At the r²SCAN level, a Ga atom (bonded to 6 O at 1.91 to 2.19 Å) in amorphous InGaZnO4 (cooled at 270 K/ps) (defect-free, quenched sample 6) (remark: such values missed their lab check; a learned potential made the glass) shows a C_Q(⁷¹Ga) of -5.7 MHz and a ηQ of 0.66.